Computed values

Formula & Symmetry & Theory & Bulk modulus [GPa] \\
\hline
tetragonal Zn5Ni4Fe & P4/mmm & DFT (r2SCAN) & 160 \\